At the PBEsol level, Zr4TaC5 in I4/mmm, tetragonal (under uniaxial strain of -0.8% in the [100] direction) shows a volume of 12.3 Å³ per atom. At the SevenNet-0 (machine-learned potential) level, PbSrHfSnO6 in P4/mmm, tetragonal (remark: without LO-TO splitting) shows a highest zone-center phonon frequency of 761 cm⁻¹.